First-principles data

Within DFT (r2SCAN), an O atom (bonded to 1 Ga and 2 Zn; 3.62 Å from the defect) at interstitial H (charge -1; as H on metal; nearest metals Zn at 1.6 Å, In at 2.5 Å, Zn at 2.7 Å, Zn at 3.0 Å and In at 3.1 Å) in amorphous InGaZnO4 with a low mass density of 4.75 g cm⁻³ (remark: not checked against measurements; a learned potential made the glass; usually not the lowest form at this charge; includes a lasting rearrangement of the glass; without the cell's charged background, about 0.2 eV higher per unit of positive charge; with the core hole its sign may differ) is found to have an initial-state ΔBE(O 1s) vs. the O mean in the defect-free film of -0.20 eV and an initial-state ΔBE(O 1s) vs. the same atom without the defect of -0.02 eV.